Calculated properties

indium(101)/cesium lead chloride (100) / r²SCAN+rVV10 with HSE06 band edges (remark: this method failed a lab check: a barrier's change between two metals on one substrate) / EF − Ev at the interface 0.959 eV